Computed values

| formula | space group | theory | E_form [eV/atom] |
|---|---|---|---|
| Rb₂MoOBr₅ | I4mm | GGA-PBEsol | -1.4 |